Simulation summary

| Formula | Space group | Method | ΔE_mix vs. Amm2 In₃GaPSb₃ and Amm2 In₃AlPSb₃ [meV per atom] |
|---|---|---|---|
| In₆AlGaP₂Sb₆ | Imm2, No. 44 | r2SCAN | 0.261 |